Simulation summary

[a learned potential, at 300 K with vibrations, on a structure that the potential relaxed and DFT didn't] MgGe2F6 [P21/c]: mean atomic volume at T = 300 K from a machine-learned force field with lattice vibrations = 18.65 Å³ per atom
[the learned potential PET-OMATPES, at its own relaxed structure and not DFT's] BaIrMnO6 [Cm]: equilibrium volume predicted by a machine-learned interatomic potential = 13.49 Å³ per atom, ML-potential energy of formation for structures optimised with the same potential = -1.697 eV atom⁻¹, machine-learned force field energy above the hull of competing phases at MLFF-optimised geometries = 58 meV/atom
[r2SCAN] FeH5Mn2 [I4mm]: net spin moment = 0.00 μB per atom
[r2SCAN+U] Fe4Na5O22P5 [C2]: mass per unit volume = 2.90 g/cm³, energy relative to the most stable decomposition products = 74 meV/atom
[r2SCAN] AlF6Li2Rb [R-3]: V/N = 13.8 Å³ per atom
[r2SCAN] Pa3Ru3Th4 [Cmcm]: mass per unit volume = 12.26 g/cm³, energy relative to the most stable decomposition products = 133 meV/atom, cohesive energy (E_coh) = 6.45 eV atom⁻¹, DOS at the Fermi level = 1.08 per eV per atom
[r2SCAN] Ba2O6OsSc [Cmcm]: largest atomic magnetic moment = 1.18 μB, μ0M = 0.00 T
[r2SCAN+rVV10] As5BiSi4 [Cm]: bulk modulus B = 26 GPa
[r2SCAN+U] KFeAs2O7 [P21]: theoretical direct gap Eg^dir = 3.02 eV
[DD-RSH-CAM with spin-orbit coupling] Cs2PSe5 [P-1]: theoretical DD-RSH-CAM minimum direct gap minus fundamental gap = 0.12 eV
[PBE] CaCu2O4 [I41/a]: mass per unit volume = 4.82 g/cm³, energy relative to the most stable decomposition products = -53 meV/atom, cohesive energy (E_coh) = 4.36 eV atom⁻¹
[r2SCAN] BeRh2Sc [P4/mmm]: V/N = 13.6 Å³ per atom
[HSE06] potassium calcium chloride [Cmcm]: theoretical band gap Eg = 6.84 eV
[PBE] NdCo2Ge2 [I4/mmm] (remark: 4f moments left out): net spin moment = 0.00 μB per atom
[r2SCAN+U] Na7Cr2Cl11 [C2]: theoretical direct gap Eg^dir = 1.80 eV
[PBE] KScSe2 [R-3m]: mass per unit volume = 3.79 g/cm³, cohesive energy (E_coh) = 4.18 eV atom⁻¹